First-principles data

| Crystal | Space group | System | Theory | Calculated band gap [eV] | lab value |
|---|---|---|---|---|---|
| Li2HfCl6 | P-31m | - | HSE06 hybrid DFT | 5.44 | - |
| At1 Bi2 I1 S2 | Pmm2 | - | HSE06 hybrid DFT | 1.79 | - |
| ScCoBC | P4/nmm | - | r2SCAN meta-GGA | 0.00 | - |
| Ta₂O₅ (tantala) | C2/c | - | r2SCAN meta-GGA | 2.84 | Ta2O5 (phase not stated): band gap 4.0 eV |
| LiAsH2 | P-421m | - | r2SCAN+rVV10 | 3.06 | - |
| RbRhSe2 | R-3m | - | G0W0 with spin-orbit coupling | 1.46 | - |
| LiYSi | P-62m | - | r2SCAN meta-GGA | 0.00 | - |
| As1 B1 O3 Zn3 | R3c | - | HSE06 hybrid DFT | 2.58 | - |
| 2H-LiTaS2 | P63/mmc | - | HSE06 hybrid DFT | 1.14 | - |
| Ga2 O5 Si1 | P2₁/m | - | r2SCAN meta-GGA | 4.10 | - |
| F6 K2 Po1 | P3̄1m | - | GGA-PBEsol | 4.95 | - |
| Al2 N1 O3 Sc1 | R3m | - | r2SCAN meta-GGA | 4.18 | - |
| Ta2ReTc | Fm-3m | - | r2SCAN meta-GGA | 0.00 | - |
| Br9 O1 P1 | P1̄ | - | HSE06 hybrid DFT | 2.63 | - |
| Li₂SnF₆ (lithium hexafluorostannate) | P3̄1m | - | HSE06 hybrid DFT | 7.87 | - |
| Hg2BrCl | I4mm | - | HSE06 hybrid DFT | 2.99 | - |
| BaB2Se4 | I4/m | - | HSE06 hybrid DFT | 3.14 | - |
| KBrF₄ (potassium tetrafluorobromate) | I4/mcm | - | HSE06 hybrid DFT | 5.10 | - |
| H1 S1 Tl1 | P2₁ | - | HSE06+D3 | 1.93 | - |
| GeO₂ (germania) | I4₁/amd | - | HSE06 hybrid DFT | 4.49 | GeO2 (rutile, P42/mnm): band gap 4.68 eV |
| B2 Ga1 Ir5 Mg2 | P4/mbm | - | r2SCAN meta-GGA | 0.00 | - |
| Ge2 O8 Pb2 Th1 | R3̄m | - | HSE06 hybrid DFT | 4.43 | - |
| Cs3BiF6 | Fm-3m | - | r2SCAN+rVV10 | 4.88 | - |
| Li₂GeS₃ (lithium metathiogermanate) | C2/m | - | r2SCAN meta-GGA | 1.34 | - |
| Sc3Ni15Rh5P6 | R3m | - | r2SCAN meta-GGA | 0.00 | - |
| Ba2 Ni1 O6 Zr1 | Fm3̄m | - | HSE06 hybrid DFT | 1.98 | - |
| F3 K1 N1 Nb1 | Cc | NSP calculation | r2SCAN+rVV10 | 2.20 | - |
| Cs2 Mo1 Se4 | Pnma | - | an optimally tuned hybrid with spin-orbit coupling | 2.35 | - |
| KClF₄ (potassium tetrafluorochlorate) | I4/mcm | - | HSE06 hybrid DFT | 5.77 | - |
| Na5Co2Al3O10 | C2/m | - | HSE06 hybrid DFT | 4.83 | - |
| CaB6N6H2 | P3 | - | HSE06 hybrid DFT | 3.04 | - |
| ordered SnSe₀.₅S₀.₅ | Pmc2₁ | - | HSE06 with spin-orbit coupling | 0.87 | - |